Simulation summary

Ta2Si [I4/mcm], free-standing 0.72 nm thick (100) film, 7 atomic layers, both faces Si-terminated / PBEsol + non-self-consistent spin-orbit coupling on rescaled r2SCAN geometries / electronic density of states at the Fermi energy, N(E_F): 0.573 states/(eV atom)
Mo [Im-3m], Ta randomly substituted for Mo, 25.0 per 100 lattice sites / LDA on PBEsol geometries / electronic density of states at the Fermi energy, N(E_F): 0.47 states/(eV atom)